r2SCAN+rVV10 predicts that an Ir(111) [Fm-3m]/Nb3Ge(111) [Pm-3n] junction has a work of separation W_sep of 4.80 J m⁻², a shortest nearest-neighbor distance across the interface of 2.54 Å and a work function difference (Ir minus Nb3Ge) of 1.92 eV.
r2SCAN+rVV10 predicts that a MoSi2(101) [I4/mmm]/Ge2Sb2Te5(0001) [P-3m1] junction (remark: this method failed a lab check: work of separation) has a work of separation W_sep of 0.92 J m⁻².